Computed values

[LDA] InGa3Al4Sb7As in P1 (remark: doubtful: it includes the strain energy of another functional's geometry): formation energy referenced to the C2 phases of InGa3Al4As8 and InGa3Al4Sb8 = 8.169 meV atom⁻¹